With mBEEF, we obtain for titanium incorporated on the scandium sublattice in ScIn2N3 (P-3m1) (1/4 substitution) a total spin moment per cell of 0.958 μB and a largest local spin magnetic moment μ_spin of 0.795 μB. With HISS, we obtain for the neutral barium vacancy (site 2 of 2) in Ba3ZrCr2O9 (P-3m1) (30 atoms per supercell) a total spin moment per cell of 6 μB and a largest local spin magnetic moment μ_spin of 1.837 μB.